Calculated properties

With derived from diffusion Monte Carlo on cohesion (with LDA's fixed nodes) and from the RPA on formation and cohesion (on r2SCAN's orbitals), we obtain for CaTe [P63/mmc] an amount by which the random phase approximation underestimates the cohesive energy of 0.34 eV per atom.
With r2SCAN+rVV10, we obtain for Sn3O2 [P21/c] a net spin moment of 0.00 μB/atom.